DFT results

crystal, space group, functional, result
Bi2Ba6Te3O18, "Immm, No. 71", r2SCAN shifted to the HSE06 gap, zero-frequency electronic refractive index 2.07; ε∞ 4.27; n at 589 nm 2.13; long-wavelength refractive-index anisotropy 0.007; Δn at 589 nm 0.011; Vd 21
YbCs2IBrCl2, "I4mm, No. 107", r2SCAN shifted to the HSE06 gap+SOC, zero-frequency electronic refractive index 1.71; ε∞ 2.93; n at 589 nm 1.76; long-wavelength refractive-index anisotropy 0.001; Δn at 589 nm 0.012; direct absorption edge (α = 1 μm⁻¹) 2.76 eV